Computed values

We ran r²SCAN on a Zn atom (bonded to 5 O; 3.84 Å from the defect) at an O vacancy (charge 0; the missing O was bonded to 1 Ga and 3 Zn; nearest metals Zn at 1.4 Å, Ga at 1.7 Å, Zn at 1.9 Å, Zn at 2.4 Å and Zn at 3.4 Å) in amorphous Ga-Zn mixed oxide with a molar Ga-to-Zn ratio of 1:2 (remark: such values missed their lab check; a learned potential made the glass) and found that its ⁶⁷Zn quadrupolar coupling constant C_Q is -23.5 MHz and its quadrupolar asymmetry is 0.44.
We ran LAK on r²SCAN geometries on a Zn atom (neighbours O at 1.94, 1.99, 2.01 and 2.41 Å; H at 1.63 Å; nearest metal In at 2.95 Å; 1.63 Å from the defect) at an O vacancy with one H 2.6 Å away (charge -1; as H on metal; the missing O was bonded to 2 In and 1 Zn; the metals nearest to the vacant site are Zn at 1.7 Å, In at 1.7 Å, In at 1.9 Å, In at 3.2 Å and Zn at 3.7 Å) in amorphous In-Zn mixed oxide with a molar In-to-Zn ratio of 1:2 (remark: such values missed their lab check; a learned potential made the glass; metals trap two of the electrons, and in HSE06 such forms are almost never as stable as charge +1) and found that its ⁶⁷Zn quadrupolar coupling constant C_Q is -8.9 MHz and its quadrupolar asymmetry is 0.71.
We ran LAK on r²SCAN geometries on a Zn atom (bonded to 4 O at 1.93 to 2.00 Å) in amorphous In-Zn mixed oxide with a molar In-to-Zn ratio of 1:1 (non-defective cell, melt-quench realization 7) (remark: such values missed their lab check; a learned potential made the glass) and found that its ⁶⁷Zn quadrupolar coupling constant C_Q is 17.2 MHz.
We ran LAK on r²SCAN geometries on a Zn atom (bonded to 4 O; 3.41 Å from the defect) at interstitial H (charge -1; as a hydroxyl; nearest metals Ga at 2.6 Å, Ga at 2.7 Å, In at 2.7 Å, In at 2.8 Å and In at 3.2 Å) in amorphous oxide with a metal composition of In:Ga:Zn = 3:1:1 (remark: such values missed their lab check; a learned potential made the glass; metals trap two of the electrons, and in HSE06 such forms are almost never as stable as charge +1) and found that its ⁶⁷Zn quadrupolar coupling constant C_Q is 39.8 MHz.
We ran r²SCAN on a Zn atom (bonded to 4 O; 2.40 Å from the defect) at interstitial H (charge -1; as a hydroxyl; nearest metals Zn at 2.4 Å, Zn at 2.4 Å, In at 2.6 Å, Zn at 2.7 Å and In at 2.9 Å) in amorphous In-Zn mixed oxide with a molar In-to-Zn ratio of 1:5 (remark: such values missed their lab check; a learned potential made the glass; it may ionize in a larger cell; metals trap two of the electrons, and in HSE06 such forms are almost never as stable as charge +1; the sign means little, as η is near 1) and found that its ⁶⁷Zn quadrupolar coupling constant C_Q is -11.8 MHz and its quadrupolar asymmetry is 0.95.
When a Zn atom (bonded to 5 O; to 4 O without the defect; 3.89 Å from the defect) at interstitial H (charge -1; as a hydroxyl; nearest metals Zn at 2.5 Å, Zn at 2.5 Å, Zn at 2.5 Å, Zn at 2.8 Å and Ga at 3.2 Å) in amorphous oxide with a metal composition of In:Ga:Zn = 1:1:4 is calculated with LAK on r²SCAN geometries (remark: such values missed their lab check; a learned potential made the glass; it may ionize in a larger cell; metals trap two of the electrons, and in HSE06 such forms are almost never as stable as charge +1), the ⁶⁷Zn quadrupolar coupling constant C_Q is -16.6 MHz.
We ran HSE06 on r²SCAN geometries on a Zn atom (bonded to 4 O; 3.73 Å from the defect) at interstitial H (charge -1; as H on metal; nearest metals Zn at 1.6 Å, Ga at 2.1 Å, Ga at 2.4 Å, Zn at 3.0 Å and Zn at 3.1 Å) in amorphous Ga-Zn mixed oxide with a molar Ga-to-Zn ratio of 1:1 (remark: such values missed their lab check; a learned potential made the glass; usually not the lowest form at this charge; the sign means little, as η is near 1) and found that its ⁶⁷Zn quadrupolar coupling constant C_Q is -31.6 MHz.
We ran r²SCAN with semicore states on a Zn atom (bonded to 4 O at 1.90 to 2.05 Å) in amorphous oxide with a metal composition of In:Ga:Zn = 2:1:2 (non-defective cell, melt-quench realization 7) (remark: such values missed their lab check; a learned potential made the glass; the sign means little, as η is near 1) and found that its ⁶⁷Zn quadrupolar coupling constant C_Q is -19.4 MHz.